* LiAcSbH [P3m1, no. 156], neutral vacancy on the actinium sublattice, 32-atom cell: r2SCAN+D4 computed widest gap near the Fermi level 1.496 eV, computed gap between filled and empty levels 0.000 eV
* monoclinic gallium(III) sulfide [Cc, no. 9]: PBEsol+D3(BJ) computed widest gap near the Fermi level 1.760 eV, computed gap between filled and empty levels 1.760 eV [experiment: band gap = 3.2 eV]